Simulation summary

Calculations on tetragonal Sr2Pd3AgZn4 (P-4m2) with r2SCAN yield a bulk modulus of 76 GPa.